{"compound": "La3Ta2N6", "space_group": "I4/mmm", "method": "DFT-r2SCAN", "contrast of the reflectance between polarisations at 555 nm [points]": 0}
{"compound": "pyrite-type Ir3Te8", "space_group": "R-3", "method": "DFT-r2SCAN", "contrast of the reflectance between polarisations at 555 nm [points]": 8}
{"compound": "Y4Bi3Te", "space_group": "I4/mmm", "method": "DFT-r2SCAN", "contrast of the reflectance between polarisations at 555 nm [points]": 1}
{"compound": "NbTe4 (niobium tetratelluride)", "space_group": "P4/mcc", "method": "r2SCAN+rVV10", "contrast of the reflectance between polarisations at 555 nm [points]": 20}
{"compound": "Y2AsO", "space_group": "Pmmn", "method": "DFT-r2SCAN", "contrast of the reflectance between polarisations at 555 nm [points]": 11}
{"compound": "tetragonal tungsten disilicide", "space_group": "I4/mmm", "method": "DFT-r2SCAN", "contrast of the reflectance between polarisations at 555 nm [points]": 8}
{"compound": "LaSc2S4", "space_group": "Cmcm", "method": "DFT-r2SCAN", "contrast of the reflectance between polarisations at 555 nm [points]": 6}
{"compound": "Y3SnN", "space_group": "Pm-3m", "method": "DFT-r2SCAN", "contrast of the reflectance between polarisations at 555 nm [points]": 0}